Relaxed structures from a DFT study of these cases:
- an O vacancy with added N near the interface of amorphous SiO2 on β-Ga2O3(-201)
- an O vacancy near the interface of amorphous SiO2 on β-Ga2O3(-201)

They can include metastable forms and reference structures, such as a clean host or a free molecule. Learned potentials proposed many of the starting structures, and made any amorphous part.

A periodic cell (Ga60NO155Si33, charge +2, net moment 1 μB), relaxed in r2SCAN:
249
Lattice="10.5862 0 0 0.3246 10.5813 0 0 0 27.0751" pbc="T T T"
Ga 8.024 0.562 0.304
Ga 4.109 6.805 0.328
Ga 10.312 2.876 0.557
Ga 1.789 4.752 0.648
O 9.789 1.112 0.81
O 8.072 9.374 0.845
O 3.524 5.151 0.915
O 5.831 7.148 0.911
O 9.015 6.563 1.028
O 2.055 0.36 1.2
O 1.425 3.059 1.188
Ga 6.399 8.821 1.234
O 10.797 8.892 1.215
O 6.963 1.622 1.324
O 3.035 7.996 1.338
O 4.11 2.366 1.419
O 6.323 4.481 1.407
O 5.138 10.086 1.418
O 9.111 3.863 1.488
O 0.85 5.976 1.624
Ga 0.174 0.077 2.226
Ga 5.334 1.18 2.21
Ga 7.49 3.219 2.175
Ga 4.591 4.061 2.152
Ga 9.066 8.422 2.193
Ga 6.613 6.091 2.313
Ga 3.537 9.598 2.343
Ga 2.496 2.079 2.399
Ga 1.476 7.543 2.381
Ga 9.727 5.443 2.481
O 7.237 7.986 2.934
O 9.553 10.027 3.205
O 0.816 1.485 3.321
O 5.821 2.841 3.318
O 1.741 9.299 3.283
O 3.52 0.718 3.408
O 7.999 5.306 3.402
O 5.136 5.619 3.422
O 10.099 7.277 3.358
O 3.069 3.617 3.468
O 6.364 0.108 3.574
O 8.537 2.284 3.592
O 4.556 8.532 3.615
O 0.156 4.367 3.692
O 2.341 6.511 3.729
Ga 8.056 0.588 4.059
Ga 10.242 2.666 4.137
Ga 1.873 4.791 4.163
Ga 4.066 6.866 4.18
Ga 6.223 9.034 4.175
Ga 5.643 3.046 5.067
Ga 3.431 0.941 5.238
Ga 7.797 5.212 5.231
Ga 9.981 7.3 5.205
Ga 1.595 9.405 5.155
O 5.111 1.434 5.836
O 7.273 3.545 5.825
O 9.483 5.645 5.838
O 1.058 7.768 5.813
O 3.255 9.846 5.816
O 8.782 8.49 5.927
O 0.135 0.006 6
O 7.955 0.677 5.953
O 10.114 2.787 6.019
O 1.71 4.903 6.043
O 6.608 6.418 5.955
O 3.867 7.004 6.038
O 6.056 9.162 6.015
O 2.277 2.125 6.056
O 4.623 4.073 6.279
Ga 9.46 10.008 6.943
Ga 6.165 0.3 6.985
Ga 8.385 2.417 6.973
Ga 10.49 4.548 7.048
Ga 5.081 5.882 7.047
Ga 2.093 6.677 7.014
Ga 7.267 7.902 7.002
Ga 0.745 1.521 7.053
Ga 2.802 3.666 7.096
Ga 4.251 8.839 7.083
Ga 5.526 3.159 7.879
O 9.558 1.181 8.041
O 6.787 1.867 7.984
O 3.277 5.43 8.043
O 5.46 7.581 8.028
O 7.681 9.651 7.988
O 1.074 3.305 8.107
O 8.941 3.944 8.086
O 0.559 6.07 8.096
O 2.707 8.203 8.074
O 4.93 10.377 8.089
O 8.268 6.813 8.24
O 6.085 4.823 8.326
O 10.428 8.968 8.25
O 1.789 0.517 8.385
O 3.861 2.678 8.407
Ga 9.954 7.278 8.78
Ga 1.544 9.407 8.83
Ga 7.798 5.136 8.892
Ga 3.493 0.977 9
Ga 7.486 9.695 9.812
Ga 9.44 1.308 9.883
Ga 3.046 5.557 9.861
Ga 5.259 7.638 9.868
Ga 0.879 3.423 9.964
O 4.745 5.955 10.428
O 6.97 8.041 10.351
O 2.554 3.923 10.54
O 9.098 10.288 10.46
O 0.503 1.734 10.585
O 4.113 8.864 10.581
O 7.627 5.277 10.739
O 1.966 6.765 10.726
O 9.779 7.33 10.661
O 1.256 9.44 10.681
O 5.982 0.174 10.786
O 10.253 4.536 10.844
O 3.48 1.265 10.907
O 8.265 2.393 10.876
Ga 0.389 6.154 11.561
Ga 7.942 7.023 11.609
Ga 10.178 9.192 11.635
Ga 6.924 1.429 11.696
Ga 2.568 8.39 11.675
Ga 4.649 10.263 11.746
Ga 8.642 4.042 11.844
Ga 3.434 2.977 11.932
Ga 1.438 0.754 11.988
O 5.627 2.728 11.994
Ga 5.482 5.277 11.98
O 8.6 8.639 12.465
N 6.481 3.756 12.644
O 6.24 6.766 12.637
O 2.95 10.051 12.602
O 10.378 0.159 12.735
O 3.925 4.593 12.849
O 0.691 7.874 12.835
O 1.196 5.176 12.929
O 1.949 2.351 12.952
O 8.765 5.905 13
O 3.555 7.401 12.96
O 5.632 9.538 13.241
O 9.578 3.033 13.329
O 7.535 0.709 13.355
Ga 2.791 5.88 13.519
Ga 7.443 9.451 13.589
Ga 9.27 1.244 13.66
Ga 0.743 3.567 13.716
Ga 5.217 7.802 13.798
O 6.13 3.646 13.991
Si 8.362 6.577 14.489
Si 0.56 7.831 14.469
O 7.351 7.874 14.623
O 1.684 6.725 15.004
O 9.774 7.204 15.031
O 0.879 9.314 15.027
Si 6.883 3.959 15.412
O 0.829 4.139 15.441
O 7.797 5.297 15.351
O 4.683 7.283 15.429
O 9.333 0.528 15.59
O 7.69 2.581 15.766
Si 1.492 5.44 16.095
O 3.092 5.201 16.24
Si 0.567 10.421 16.158
O 1.225 1.115 16.302
O 5.594 4.133 16.358
Si 8.127 1.254 16.568
O 3.322 2.731 16.619
Si 4.767 7.99 16.849
O 6.915 0.262 16.939
Si 4.088 4.115 16.934
O 3.818 9.332 16.948
O 6.308 8.434 17.182
O 0.651 6.014 17.313
Si 2.125 1.97 17.395
O 0.462 9.611 17.518
O 8.983 1.629 17.86
O 4.211 7.07 18.067
Si 6.717 9.72 18.06
O 1.245 2.956 18.331
O 8.175 4.106 18.254
O 2.919 0.993 18.375
Si 3.753 10.06 18.413
O 4.206 4.492 18.508
Si 10.624 6.289 18.791
O 9.009 6.45 18.818
O 6.378 6.002 18.896
O 5.334 10.097 18.873
Si 8.514 2.7 18.986
Si 0.93 9.211 19.037
Si 4.769 5.927 19.061
O 7.96 9.449 19.057
Si 7.831 5.407 19.188
O 2.528 9.369 19.248
O 0.648 7.662 19.322
O 7.106 2.191 19.597
O 0.503 5.068 19.722
Si 0.655 3.463 19.775
O 10.479 10.111 19.912
O 9.77 2.805 19.987
Si 8.932 9.753 20.331
O 4.268 6.171 20.562
O 7.854 4.891 20.713
O 1.563 3.106 21.036
Si 6.862 1.553 21.079
O 7.946 0.372 21.166
O 5.345 1.018 21.181
O 9.084 8.488 21.325
O 3.238 10.373 21.739
O 7.243 2.701 22.146
Si 7.231 4.321 22.102
Si 4.363 5.674 22.111
Si 4.11 0.836 22.207
O 5.683 4.748 22.241
Si 2.332 3.377 22.437
O 3.508 2.292 22.505
O 3.016 4.839 22.475
O 0.885 8.799 22.543
Si 9.832 8.61 22.768
Si 2.144 9.804 22.854
O 4.529 6.944 23.088
O 8.198 4.901 23.242
O 1.161 0.577 23.416
O 9.245 9.958 23.464
O 4.747 0.3 23.591
O 9.373 7.292 23.585
O 1.307 3.151 23.701
O 3.092 9.194 24.008
Si 8.278 6.224 24.165
O 6.784 6.772 24.32
Si 0.791 1.779 24.397
Si 5.24 7.173 24.546
O 9.788 1.628 24.666
Si 4.401 9.908 24.679
Si 8.936 0.223 24.832
O 5.408 8.725 25.048
O 7.605 0.648 25.61
O 8.741 5.777 25.629
O 4.314 6.468 25.647
O 1.451 1.557 25.89
O 9.934 9.726 25.873
O 3.663 0.17 26.004
O 0.274 7.246 26.258
O 1.816 9.445 26.284
Si 2.184 0.288 26.626
O 0.189 4.628 26.65
Si 0.397 8.803 26.634
Si 9.849 6.046 26.741

A periodic cell (Ga60NO155Si33, charge +3, net moment 2 μB), relaxed in r2SCAN:
249
Lattice="10.5862 0 0 0.3246 10.5813 0 0 0 27.0751" pbc="T T T"
Ga 8.001 0.563 0.296
Ga 4.076 6.811 0.332
Ga 10.284 2.878 0.561
Ga 1.758 4.753 0.661
O 9.763 1.113 0.818
O 8.043 9.376 0.846
O 3.494 5.156 0.923
O 5.796 7.146 0.928
O 8.987 6.553 1.025
O 2.028 0.357 1.214
O 1.392 3.061 1.206
Ga 6.37 8.819 1.227
O 10.764 8.889 1.224
O 6.939 1.614 1.331
O 4.077 2.365 1.427
O 6.294 4.484 1.419
O 3.005 7.994 1.358
O 5.11 10.08 1.441
O 9.086 3.853 1.513
O 0.827 5.965 1.661
Ga 0.141 0.078 2.23
Ga 5.305 1.178 2.209
Ga 7.458 3.214 2.176
Ga 4.558 4.062 2.15
Ga 9.034 8.426 2.197
Ga 6.579 6.093 2.327
Ga 2.463 2.078 2.407
Ga 1.445 7.543 2.392
Ga 3.501 9.598 2.356
Ga 9.694 5.442 2.486
O 7.205 7.991 2.943
O 9.517 10.028 3.215
O 0.777 1.484 3.339
O 5.788 2.841 3.316
O 1.698 9.299 3.296
O 3.482 0.72 3.42
O 7.965 5.314 3.422
O 5.108 5.616 3.446
O 10.053 7.277 3.375
O 3.037 3.618 3.482
O 6.322 0.12 3.596
O 8.492 2.291 3.622
O 4.514 8.536 3.639
O 10.697 4.377 3.727
O 2.303 6.521 3.759
Ga 8.02 0.587 4.065
Ga 10.203 2.67 4.141
Ga 1.836 4.795 4.166
Ga 4.033 6.865 4.191
Ga 6.186 9.039 4.172
Ga 5.59 3.051 5.055
Ga 3.379 0.942 5.243
Ga 7.751 5.204 5.243
Ga 9.933 7.288 5.218
Ga 1.531 9.407 5.161
O 1.005 7.77 5.838
O 3.19 9.849 5.822
O 5.055 1.452 5.86
O 7.212 3.544 5.855
O 9.427 5.642 5.882
O 7.899 0.663 5.967
O 10.058 2.792 6.041
O 6.569 6.394 6.007
O 8.735 8.463 5.972
O 6.018 9.153 6.018
O 0.377 10.58 6.006
O 2.214 2.123 6.056
O 1.668 4.909 6.057
O 3.834 7.009 6.058
O 4.575 4.08 6.276
Ga 6.118 0.285 6.987
Ga 0.667 1.519 7.039
Ga 8.326 2.403 6.98
Ga 2.049 6.674 7.024
Ga 7.215 7.893 7.034
Ga 9.394 9.998 6.971
Ga 2.751 3.662 7.088
Ga 10.442 4.543 7.072
Ga 5.034 5.875 7.079
Ga 4.206 8.822 7.057
Ga 5.466 3.124 7.828
O 6.737 1.853 7.997
O 5.433 7.59 8.046
O 7.627 9.642 8.022
O 9.471 1.193 8.071
O 1.039 3.315 8.12
O 8.892 3.923 8.146
O 3.245 5.428 8.055
O 0.519 6.061 8.119
O 2.671 8.198 8.088
O 4.863 10.366 8.059
O 1.677 0.502 8.331
O 8.198 6.785 8.309
O 10.368 8.945 8.272
O 3.805 2.659 8.386
O 6.009 4.777 8.373
Ga 9.899 7.254 8.787
Ga 1.484 9.394 8.811
Ga 3.385 0.945 8.914
Ga 7.717 5.103 8.909
Ga 9.297 1.381 9.912
Ga 3.078 5.564 9.873
Ga 5.258 7.754 9.877
Ga 7.482 9.748 9.858
Ga 0.916 3.429 9.97
O 4.767 6.045 10.411
O 6.982 8.072 10.41
O 9.123 10.297 10.454
O 0.349 1.819 10.609
O 2.589 3.927 10.567
O 4.171 8.988 10.616
O 3.129 1.191 10.743
O 2.019 6.804 10.723
O 9.772 7.319 10.679
O 1.285 9.477 10.68
O 6.011 0.271 10.755
O 10.288 4.6 10.833
O 7.518 5.202 10.824
O 8.118 2.435 11.018
Ga 0.459 6.219 11.582
Ga 10.205 9.228 11.623
Ga 7.984 7.073 11.652
Ga 2.664 8.461 11.665
Ga 8.791 4.066 11.849
Ga 5.655 5.276 11.817
Ga 4.669 10.507 11.835
Ga 1.462 0.733 11.852
Ga 6.677 1.568 11.888
Ga 3.453 2.857 11.938
O 4.933 1.823 12.449
O 8.661 8.665 12.5
O 2.977 10.084 12.642
O 10.421 0.165 12.716
O 4.142 4.537 12.722
O 6.334 6.68 12.706
O 0.743 7.873 12.805
O 1.933 2.33 12.912
N 6.775 3.757 12.943
O 1.322 5.141 12.872
O 3.636 7.388 12.905
O 8.855 5.912 13.016
O 5.696 9.509 13.216
O 9.637 3.047 13.331
O 7.554 0.738 13.405
Ga 2.937 5.822 13.376
Ga 9.301 1.247 13.594
Ga 7.479 9.477 13.606
Ga 0.817 3.56 13.703
Ga 5.266 7.8 13.763
O 6.364 3.704 14.106
Si 0.675 7.837 14.443
Si 8.471 6.618 14.51
O 7.45 7.891 14.637
O 1.793 6.71 14.927
O 9.89 7.223 15.029
O 0.987 9.321 14.995
O 0.901 4.15 15.408
O 7.938 5.35 15.439
O 4.754 7.275 15.397
O 9.419 0.548 15.544
Si 7.076 4.033 15.725
O 7.77 2.581 15.8
Si 1.581 5.458 16.039
Si 0.664 10.438 16.112
O 3.175 5.193 16.204
O 1.306 1.143 16.256
O 5.659 4.182 16.413
Si 8.214 1.208 16.555
O 3.405 2.736 16.649
Si 4.814 7.995 16.814
O 6.991 0.222 16.884
O 3.874 9.343 16.906
Si 4.13 4.133 16.975
O 6.357 8.417 17.162
O 0.737 6.035 17.255
Si 2.182 1.971 17.388
O 0.525 9.653 17.481
O 9.021 1.615 17.861
O 4.231 7.084 18.027
Si 6.772 9.705 18.034
O 8.072 4.082 18.141
O 1.282 2.949 18.311
O 2.95 0.978 18.367
Si 3.802 10.05 18.384
O 4.229 4.525 18.537
Si 10.677 6.29 18.726
O 9.054 6.38 18.719
O 5.387 10.1 18.833
Si 8.495 2.707 18.945
O 6.396 6.048 18.877
Si 0.976 9.225 19.002
O 8.016 9.451 19.031
Si 7.835 5.404 19.127
Si 4.785 5.979 19.063
O 2.579 9.342 19.21
O 0.64 7.684 19.26
O 7.101 2.183 19.566
Si 0.678 3.485 19.741
O 0.588 5.092 19.666
O 9.757 2.899 19.914
O 10.533 10.124 19.884
Si 8.986 9.768 20.309
O 7.878 4.851 20.632
O 4.276 6.247 20.552
O 1.53 3.103 21.029
O 8.009 0.402 21.126
Si 6.882 1.546 21.062
O 5.387 0.964 21.193
O 9.118 8.507 21.309
O 3.259 10.349 21.741
Si 7.244 4.333 22.047
O 7.249 2.714 22.111
Si 4.368 5.695 22.087
Si 4.126 0.823 22.201
O 5.7 4.779 22.164
O 3.53 2.294 22.422
Si 2.346 3.373 22.407
O 3.031 4.836 22.423
O 0.895 8.8 22.55
Si 9.84 8.627 22.767
Si 2.159 9.798 22.86
O 4.52 6.94 23.092
O 8.208 4.939 23.173
O 1.185 0.58 23.411
O 9.256 9.981 23.455
O 4.724 0.335 23.619
O 9.354 7.32 23.585
O 1.352 3.145 23.697
O 3.095 9.192 24.025
Si 8.269 6.232 24.142
O 6.767 6.748 24.323
Si 0.817 1.78 24.395
Si 5.231 7.177 24.549
O 9.812 1.635 24.667
Si 4.402 9.912 24.694
Si 8.944 0.239 24.828
O 5.425 8.732 25.036
O 7.611 0.675 25.6
O 8.735 5.761 25.599
O 4.291 6.492 25.652
O 1.466 1.553 25.894
O 9.915 9.728 25.876
O 3.661 0.141 26.038
O 0.251 7.243 26.272
O 1.796 9.44 26.298
Si 2.175 0.278 26.638
Si 0.374 8.802 26.64
O 0.161 4.626 26.667
Si 9.817 6.043 26.732

A periodic cell (Ga60NO155Si33, charge +1), relaxed in r2SCAN:
249
Lattice="10.5862 0 0 0.3246 10.5813 0 0 0 27.0751" pbc="T T T"
Ga 8.002 0.57 0.312
Ga 4.089 6.818 0.341
Ga 10.281 2.893 0.588
Ga 1.765 4.761 0.676
O 9.768 1.124 0.812
O 3.505 5.158 0.916
O 5.809 7.157 0.932
O 8.046 9.381 0.85
O 8.995 6.579 1.044
O 2.039 0.362 1.207
O 1.407 3.059 1.187
O 10.779 8.904 1.224
O 6.933 1.629 1.326
Ga 6.376 8.829 1.275
O 4.085 2.369 1.432
O 6.294 4.487 1.425
O 3.011 8.002 1.355
O 5.109 10.09 1.44
O 9.078 3.882 1.508
O 0.82 5.992 1.639
Ga 0.151 0.08 2.236
Ga 5.307 1.183 2.232
Ga 7.459 3.221 2.195
Ga 4.562 4.066 2.17
Ga 9.044 8.429 2.203
Ga 6.581 6.097 2.337
Ga 2.47 2.081 2.412
Ga 1.457 7.547 2.412
Ga 3.512 9.6 2.377
Ga 9.696 5.461 2.514
O 7.213 7.995 2.951
O 9.524 10.036 3.201
O 0.786 1.496 3.318
O 5.791 2.841 3.331
O 1.712 9.303 3.301
O 3.487 0.722 3.427
O 7.967 5.322 3.425
O 5.107 5.621 3.442
O 10.068 7.289 3.382
O 3.038 3.627 3.471
O 6.343 0.099 3.573
O 8.515 2.279 3.589
O 4.542 8.522 3.629
O 0.139 4.367 3.693
O 2.328 6.504 3.739
Ga 8.031 0.586 4.078
Ga 10.214 2.672 4.148
Ga 1.848 4.794 4.197
Ga 4.044 6.866 4.223
Ga 6.201 9.036 4.209
Ga 5.595 3.053 5.083
Ga 9.931 7.322 5.242
Ga 1.539 9.411 5.185
Ga 3.379 0.94 5.266
Ga 7.751 5.236 5.262
O 5.067 1.432 5.83
O 7.236 3.553 5.81
O 9.452 5.648 5.837
O 1.028 7.757 5.813
O 3.213 9.831 5.812
O 8.715 8.507 5.939
O 0.048 0.021 5.963
O 7.895 0.684 5.953
O 2.219 2.138 6.05
O 10.074 2.802 6.019
O 6.557 6.431 5.989
O 6.006 9.162 6.037
O 1.681 4.91 6.067
O 3.828 6.999 6.073
O 4.577 4.08 6.292
Ga 6.11 0.302 7.013
Ga 0.666 1.529 7.046
Ga 8.332 2.425 6.974
Ga 9.387 10.031 6.982
Ga 2.748 3.665 7.133
Ga 10.451 4.557 7.076
Ga 5.035 5.89 7.107
Ga 2.051 6.676 7.063
Ga 7.207 7.929 7.063
Ga 4.203 8.831 7.115
Ga 5.467 3.153 7.884
O 9.48 1.196 8.032
O 6.736 1.881 7.966
O 7.611 9.679 8.035
O 1.034 3.318 8.132
O 8.892 3.954 8.067
O 3.241 5.421 8.099
O 0.507 6.08 8.097
O 5.416 7.582 8.081
O 2.659 8.206 8.087
O 4.855 10.388 8.063
O 8.234 6.816 8.228
O 10.401 8.944 8.194
O 1.698 0.486 8.279
O 6.051 4.804 8.338
O 3.811 2.65 8.395
Ga 9.906 7.289 8.794
Ga 1.481 9.407 8.827
Ga 7.765 5.144 8.887
Ga 3.374 0.944 8.957
Ga 9.292 1.343 9.902
Ga 7.42 9.817 9.915
Ga 0.886 3.401 10.02
Ga 3.085 5.502 9.952
Ga 5.253 7.656 9.959
O 9.151 10.222 10.349
O 6.97 8.099 10.37
O 0.379 1.735 10.543
O 4.791 5.928 10.473
O 2.578 3.854 10.594
O 4.159 8.929 10.631
O 3.086 1.136 10.749
O 7.659 5.325 10.704
O 9.796 7.343 10.652
O 1.275 9.434 10.668
O 5.992 0.369 10.819
O 1.996 6.732 10.781
O 8.141 2.385 10.877
O 10.256 4.538 10.866
Ga 0.367 6.169 11.614
Ga 7.942 7.047 11.61
Ga 10.172 9.191 11.597
Ga 2.644 8.422 11.683
Ga 8.623 4.012 11.842
Ga 1.424 0.697 11.853
Ga 5.641 5.09 11.944
Ga 4.633 10.5 11.888
Ga 6.559 1.776 11.988
Ga 3.392 2.828 12.068
O 8.597 8.677 12.436
O 4.754 1.693 12.587
N 6.774 3.657 12.57
O 6.295 6.633 12.647
O 10.362 0.135 12.685
O 2.917 10.044 12.65
O 4.003 4.514 12.797
O 0.704 7.87 12.816
O 1.825 2.294 12.934
O 1.23 5.136 12.921
O 8.897 5.99 12.972
O 3.601 7.376 12.955
O 5.644 9.459 13.21
O 9.585 3.018 13.344
O 7.496 0.742 13.411
Ga 2.854 5.822 13.376
Ga 9.24 1.235 13.544
Ga 7.431 9.494 13.549
Ga 0.728 3.547 13.722
Ga 5.284 7.732 13.757
O 6.277 3.705 13.922
Si 0.624 7.845 14.449
Si 8.441 6.623 14.462
O 7.402 7.894 14.583
O 1.734 6.717 14.954
O 9.831 7.265 15.047
O 0.961 9.329 15.003
O 7.905 5.333 15.33
Si 6.969 4.003 15.355
O 0.896 4.129 15.435
O 4.77 7.257 15.416
O 9.398 0.556 15.547
O 7.754 2.625 15.769
Si 1.551 5.454 16.049
Si 0.627 10.453 16.105
O 3.144 5.224 16.242
O 1.29 1.145 16.26
O 5.658 4.189 16.282
Si 8.194 1.276 16.518
O 3.4 2.755 16.593
Si 4.844 7.99 16.815
O 6.987 0.274 16.903
Si 4.167 4.144 16.889
O 3.891 9.333 16.909
O 6.38 8.442 17.166
Si 2.193 1.991 17.348
O 0.698 6.018 17.272
O 0.522 9.662 17.485
O 9.028 1.638 17.836
Si 6.784 9.742 18.022
O 4.284 7.093 18.057
O 2.981 1.004 18.326
O 1.311 2.961 18.308
O 8.207 4.122 18.251
Si 3.82 10.073 18.363
O 4.31 4.502 18.471
Si 10.69 6.3 18.749
O 9.075 6.457 18.817
O 5.399 10.125 18.834
O 6.445 6.042 18.924
Si 8.554 2.706 18.956
Si 4.834 5.943 19.041
Si 0.996 9.232 18.988
O 8.018 9.474 19.038
Si 7.892 5.423 19.189
O 2.594 9.389 19.21
O 0.715 7.68 19.268
O 7.151 2.197 19.588
Si 0.706 3.474 19.737
O 0.575 5.082 19.688
O 10.548 10.109 19.894
O 9.816 2.824 19.952
Si 8.997 9.767 20.305
O 4.303 6.167 20.542
O 7.918 4.904 20.717
O 1.587 3.112 21.018
O 8.026 0.392 21.149
Si 6.919 1.553 21.068
O 5.413 0.986 21.2
O 9.125 8.506 21.314
O 3.282 10.354 21.743
O 7.282 2.707 22.137
Si 7.275 4.328 22.092
Si 4.398 5.673 22.088
Si 4.152 0.827 22.2
O 5.726 4.759 22.225
Si 2.367 3.372 22.41
O 3.547 2.29 22.454
O 3.056 4.832 22.457
O 0.909 8.797 22.556
Si 9.851 8.621 22.766
Si 2.172 9.802 22.85
O 4.54 6.937 23.081
O 8.226 4.902 23.251
O 1.189 0.583 23.392
O 9.266 9.967 23.469
O 4.75 0.328 23.616
O 9.372 7.307 23.582
O 1.355 3.144 23.689
O 3.107 9.199 24.02
Si 8.287 6.23 24.168
O 6.784 6.754 24.318
Si 0.828 1.777 24.387
Si 5.245 7.176 24.542
O 9.825 1.629 24.662
Si 4.417 9.912 24.689
Si 8.957 0.236 24.837
O 5.438 8.73 25.022
O 7.625 0.675 25.607
O 8.74 5.8 25.639
O 4.309 6.499 25.654
O 1.492 1.546 25.874
O 9.934 9.732 25.883
O 3.681 0.141 26.033
O 0.268 7.253 26.275
O 1.815 9.442 26.29
Si 2.194 0.279 26.638
Si 0.394 8.81 26.649
O 0.167 4.637 26.672
Si 9.837 6.06 26.765
